ordered Mg0.125Zn0.875S0.5Se0.5 [P3m1]
functional: GGA-PBEsol
C13: 41.04 GPa
C33: 126.9 GPa
C44: 23.04 GPa
Poisson's ratio (Voigt–Reuss–Hill average): 0.317
isotropic aggregate VP: 4.824 km s⁻¹
shear sound speed (polycrystalline): 2.496 km s⁻¹

Ga4AsSb3 [I-42m]
functional: HSE06 hybrid DFT
calculated Eg (direct): 0.743 eV
observed: GaAs0.25Sb0.75 (alloy, F-43m): band gap = 0.68 eV (polycrystal, 300 K, optical)

CsLiZnSe2 [I-4m2]
functional: PET-OMat-S (machine-learned potential)
K0: 23 GPa

Ga3Al4N7 [R3m]
functional: r2SCAN meta-GGA
softest optical mode frequency at q = 0 (negative if unstable): 78.15 cm-1
mean phonon thermal conductivity κph at a temperature of 300 K: 115.1 W m⁻¹ K⁻¹
lattice contribution to the thermal conductivity normal to the c axis at 300 K: 142.6 W m⁻¹ K⁻¹
lattice contribution to the c-axis thermal conductivity at 300 K: 60.08 W m⁻¹ K⁻¹
directionally averaged lattice thermal conductivity at 300 K without isotope scattering: 123.4 W m⁻¹ K⁻¹

ordered CdS0.25Se0.25Te0.5 [P3m1]
functional: r2SCAN meta-GGA
softest optical mode frequency at q = 0 (negative if unstable): 23.69 cm-1

ordered ZnS0.6Te0.4 [C2], uniaxial strain ε = +1.5% along [010]
functional: DFT-LDA
strain energy per atom: 0.866 meV per atom
uniaxial tensile stress (negative in compression): 0.863 GPa

La2RuSe [P4/mmm]
functional: GGA-PBEsol
remark: doubtful
⟨vF⟩: 3.819 10⁵ m/s

Ag5In [P4/mmm]
functional: HSE06 hybrid DFT
cell volume per atom: 18.6 Å3/atom

Fe3Co4Ge [P4/mmm], under an applied pressure of 2 GPa
functional: PBEsol+SOC
DOS within ~0.2 eV of EF: 0.782 states/eV per atom
largest atomic spin magnetic moment: 2.797 μB
magnitude of the largest atomic orbital magnetic moment: 0.073 μB

Sr2LuPO6 [Fm-3m]
functional: SevenNet-0 (machine-learned potential)
cell volume per atom: 12.1 Å3/atom

MoTeSe [Cm]
functional: GW (G₀W₀@HSE06)
calculated Eg: 1.31 eV

Zr6CSb [R-3]
functional: r2SCAN meta-GGA
formation energy per atom: -0.49 eV per atom

CdPSeTe2 [C2/m]
functional: HSE06+D3
remark: without LO-TO splitting
highest phonon wavenumber at q = 0 (without LO–TO splitting): 452 cm-1

LuScV2O8 [I-4]
functional: r2SCAN meta-GGA
softest optical mode frequency at q = 0 (negative if unstable): 141.8 cm-1

Cd4Cl3FAt4 [I-42m]
functional: r2SCAN+D3(BJ)
electron effective mass m*: 0.13 m_e

AlInSi2O7 [C2]
functional: r2SCAN+D4
ΔH_mix relative to In2Si2O7 (C2/m) and Al2Si2O7 (C2/m): -8.708 meV per atom

InGa4AlP6 [P3m1]
functional: SG4
remark: doubtful: it includes the strain energy of another functional's geometry
formation energy per atom: -0.34 eV per atom

La6MoO12 [R-3], under an applied pressure of 4 GPa
functional: r2SCAN meta-GGA
calculated Eg (direct): 2.762 eV

NbRhCu4 [F-43m]
functional: GGA-PBEsol
electrical resistivity at 300 K: 25.9 μΩ cm

MnPbSeTe [P4mm]
functional: optB88-vdW
remark: not the ground state; doubtful: it includes the strain energy of another functional's geometry
formation energy per atom: -0.24 eV per atom

EuIrGe2 [R-3m]
functional: HSE12s
remark: doubtful: it relaxed to a cell whose proportions differ from the given one's by over 8%
DOS within ~0.2 eV of EF: 0.501 states/eV per atom
spin polarization ratio near the Fermi energy: 1.60 %
largest atomic spin magnetic moment: 6.970 μB

Na4AuCl3 [Pm-3m]
functional: HSE06 hybrid DFT
calculated Eg: 4.17 eV

CaMgIn [P4/nmm], at 3 GPa
functional: r2SCAN meta-GGA
DOS within ~0.2 eV of EF: 0.378 states/eV per atom

Sr2TlTaO6 [Fm-3m]
functional: r2SCAN+D3(BJ)-ATM
formation energy per atom: -2.64 eV per atom

Pd2Si3 [P6_3/mmc], uniaxial strain ε = +2.4% along [0001]
functional: rev-vdW-DF2
cell volume per atom: 16.2 Å3/atom

LaLuNb2O8 [I-4]
functional: DD-RSH-CAM
calculated Eg (direct): 6.977 eV

ordered Hf0.25Zr0.75O2 [P1]
functional: vdW-DF
remark: doubtful: it includes the strain energy of another functional's geometry
formation energy per atom: -3.66 eV per atom

double perovskite Sr2AlTaO6
functional: DFT-LDA
calculated Eg (direct): 3.704 eV

MgLa3O [Pm-3m]
functional: GGA-PBEsol
direction-averaged resistivity scaling figure of merit (ρ0λ): 12.31 10⁻¹⁶ Ω m²
Poisson's ratio (Voigt–Reuss–Hill average): 0.264
isotropic aggregate VP: 4.252 km s⁻¹
shear sound speed (polycrystalline): 2.407 km s⁻¹
elastic-constant Debye temperature TD: 270.1 K

Hf3Ni2IrCu3Al3 [Imm2]
functional: DFT-LDA
remark: doubtful: it includes the strain energy of another functional's geometry
formation energy per atom: -0.56 eV per atom

Al3P2As [P3m1], +1.5% biaxial strain in the (0001) plane
functional: GGA-PBEsol
strain energy per atom: 5.115 meV per atom
mean biaxial stress (tension positive): 2.544 GPa

Sc2Au4Cu2B [I4/mmm]
functional: DFT-LDA
DOS within ~0.2 eV of EF: 0.485 states/eV per atom